When SrYAuSe2S (space group Cmcm) is calculated with DFT (r2SCAN), the electrons per atom (filled shells, Y 4d) is 1.9, the electrons per atom (filled shells, Au 5d) is 9.6, the band centre from the valence band top (filled shells, Au 5d) is -3.95 eV, the electrons per atom (filled shells, Se 4p) is 4.9, the band centre from the valence band top (filled shells, Se 4p) is -2.51 eV and the electrons per atom (filled shells, S 3p) is 5.0.